Calculations on a C atom (bonded to 3 Si at 1.77 to 1.78 Å; 2.1 Å from the defect's centre; 5.9 Å into the 4H-SiC from the interface at the C face (000-1) of 4H-SiC) at a Si vacancy (charge -3; spin moment 1 μB; 3.8 Å into the 4H-SiC from the interface at the C face (000-1) of 4H-SiC) in a stack of 4H-SiC with SiO$_2$ films on its polar faces with PBEsol ΔSCF on HSE06 geometries (remark: atoms' shifts narrowly missed their lab check; one small model of the interface) yield an initial-state contribution to the C 1s core-level shift relative to the same atom without the defect of -2.64 eV and a final-state (screening) contribution to the C 1s binding energy shift relative to the same atom in the defect-free structure of -0.25 eV.
Calculations on a C atom (in C2H2; bonded to H and C, and to Si of the surface; one of 2 alike) of reacted C2H2 (inserted into a surface Si-Si bond) on OH/H-terminated Si(100)-(2×1) (one of each per dimer, all OH on the same side of the dimer row) (θ = 0.85 nm⁻²) with r2SCAN ΔSCF on r2SCAN+rVV10 geometries (remark: not checked against measurements; the surface is metastable, as it has a lower form; other products may be lower) yield a ΔE$_B$^IS(C 1s) with respect to C bound to H and C in gaseous C$_2$H$_2$ of 0.10 eV.
With r2SCAN ΔSCF on r2SCAN+rVV10 geometries, we obtain for a C atom (bonded to 3 H and C; one of 2 alike) of intact adsorbed iPrOH on TiN(100) (clean surface) (θ = 0.86 nm⁻²) (remark: not checked against measurements) an initial-state part of the C 1s shift (relative to C bonded to 3 H and C in gaseous iPrOH, a mean over 2 such atoms, after adding the adsorbate-free surface's work function) of 0.45 eV.
Calculations on a C atom (bonded to H and 2 C; one of 3 alike) of intact adsorbed pyridine on Si0.5Ge0.5(100)-(2×1), with one Cl on each dimer atom (coverage 0.82 per nm²) with r2SCAN ΔSCF on r2SCAN+rVV10 geometries (remark: not checked against measurements; one random arrangement of the alloy; a bond of the surface opens) yield an initial-state part of the C 1s shift (relative to C bonded to H and 2 C in gaseous pyridine, a mean over 3 such atoms) of 2.21 eV.
Calculations on a C atom (in a molecule with no bond to the surface; bonded to N and 2 C; C-N 1.38 Å, C-C 1.40 to 1.41 Å) of intact adsorbed benzotriazole on Ru(0001) fully covered with fcc-site H (θ = 0.99 nm⁻²) with r2SCAN ΔSCF on r2SCAN+rVV10 geometries (remark: not checked against measurements) yield an initial-state part of the C 1s shift (relative to C bonded to N and 2 C in gaseous benzotriazole, 1.38, 1.40 and 1.41 Å from its heavy neighbours, after adding the adsorbate-free surface's work function) of 0.42 eV.
With r2SCAN ΔSCF on r2SCAN+rVV10 geometries, we obtain for a C atom (in C9H17N2Zr; bonded to 3 H and N; one of 4 alike) of the adsorbed product of the step O-H* + ZrCp(NMe2)3 → O-Zr(C5H5)(NMe2)2* + HNMe2 on hydroxylated monoclinic ZrO2(-111), with 4.5 bridging OH per nm² (coverage 0.75 per nm²) (remark: not checked against measurements; the product may have lower forms) an initial-state part of the C 1s shift (relative to C bonded to 3 H and N in gaseous ZrCp(NMe2)3) of 0.35 eV.
Calculations on a C atom (in a molecule with no bond to the surface; bonded to O and Co; one of 6 alike) of intact adsorbed dicobalt hexacarbonyl tert-butylacetylene on β-Si3N4(0001) with 6.0 NH2 and 6.0 NH per nm² (coverage 0.67 per nm²) with r2SCAN ΔSCF on r2SCAN+rVV10 geometries (remark: not checked against measurements) yield an initial-state part of the C 1s shift (relative to C bonded to O and Co in gaseous CCTBA, a mean over 6 such atoms) of -0.24 eV.